{"compound": "aqueous conversion of [Zn(NH3)2(H2O)4]²⁺ (octahedral, singlet) to [Zn(NH3)2(H2O)2]²⁺ (tetrahedral, singlet)", "system": "stoichiometry completed with H₂O(l)", "method": "LC-ωPBE-D3(BJ)/SMD//B3LYP-D4 with no outer waters", "remark": "not checked against measurements", "standard Gibbs free energy change at 25 °C [kJ/mol]": -15.1}
{"compound": "amorphous In-Ga-Zn oxide (In:Ga:Zn = 2:1:1)", "system": "O atom (bonded to 1 In and 2 Zn; 2.75 Å from the defect) at interstitial H (charge -1; as H on metal; nearest metals In at 1.8 Å, Zn at 2.0 Å, In at 2.8 Å, In at 2.9 Å and Ga at 2.9 Å)", "method": "HSE06 on r²SCAN geometries", "remark": "such values missed their lab check; a learned potential made the glass; usually not the lowest form at this charge", "¹⁷O C_Q [MHz]": 3.12}